Computed values

Calculations on ZnMnSiO5 (P-1) with r2SCAN+U yield a field gradient Vzz (Zn) of -8.40 ×10²¹ V/m², a field gradient's asymmetry (Zn) of 0.90, a quadrupole coupling size (Zn) of 24.8 MHz, a highest NQR line (Zn) of 6.66 MHz, a field gradient Vzz (Si) of -1.92 ×10²¹ V/m² and a field gradient's asymmetry (Si) of 0.45. Calculations on CaZnGa2 (Cmcm, No. 63) with r2SCAN yield a states at the Fermi level of 0.32 per eV per atom. With r2SCAN, we obtain for Cr8N (P4_2/mnm, No. 136) a magnetic moment of 0.00 μB/atom. Calculations on YMgAl (Imma, No. 74) with r2SCAN yield a states at the Fermi level of 0.63 per eV per atom.